Simulation summary

Q: What does PBEsol on r2SCAN+rVV10 geometries give for a slab model of the tetragonal HfO2 (110) surface (P42/nmc, free-standing, 6 cation layers) (hkl in the 3.6 × 3.6 × 5.2 Å cell setting, 1 HF/26 Å² adsorbed on each face) (remark: not checked against measurements; it may have no barrier to the lower form; only metastable)?
A: The γ_surf (mean of both faces, relative to the crystal and free HF at 0 K) is 0.50 J/m^2 and the total energy referenced to the bulk monoclinic (P21/c) crystal and isolated HF molecules at T = 0 K is 271.0 meV per cation.

Task: estimate the PBEsol on r2SCAN+rVV10 geometries result for an isolated slab with 8 metal-atom layers built from bulk ferroelectric Pca21 ZrO2 in the (101) orientation (polarized along c, with F⁻ adsorbates on the positive surface and fluorine substituted for oxygen on the negative, each at a coverage of 1 per 37 Å²) (remark: not checked against measurements).
Answer: γ_surf (mean of both faces, relative to the crystal and free HF and H2O at 0 K) 0.95 J/m^2, excess energy over the bulk monoclinic (P21/c) polymorph and free HF and H2O molecules at 0 K 327.8 meV per cation, parent-crystal ΔE vs. bulk monoclinic (P21/c) 52.3 meV per cation, reaction energy per pair of surface charges added to the bare film, consuming HF and releasing H2O (negative = favorable) -3.848 eV and vacuum level step across the film (positive-polarization side minus negative-polarization side) -0.64 eV

Q: What does r2SCAN on r2SCAN+rVV10 geometries give for a free-standing (001)-cut membrane of rutile-structured TiO2 (P42/mnm) comprising 10 cationic layers (2×2 cell of area 84 Å², 4 O on each side replaced one-for-one with NH) (remark: not checked against measurements)?
A: The γ_surf (mean of both faces, relative to the crystal and free NH3 and H2O at 0 K) is 2.26 J/m^2 and the total-energy change per substitution of NH for O on the bare film, with uptake of NH3 and release of H2O (negative when energetically favoured) is 1.084 eV.

Task: estimate the PBEsol on r2SCAN+rVV10 geometries result for an M-phase (P21/c) Hf0.5Zr0.5O2 (001) film with 12 layers of metal ions and vacuum on both sides (layered order with Hf and Zr each on every other plane, no surface passivation) (remark: not checked against measurements).
Answer: γ_surf (mean of both faces) 1.62 J/m^2, total energy relative to the bulk m-phase (P21/c) 224.7 meV per cation, parent-crystal ΔE vs. bulk monoclinic (P21/c) 0.1 meV per cation and magnitude of the vacuum-level offset between the two faces 0.27 eV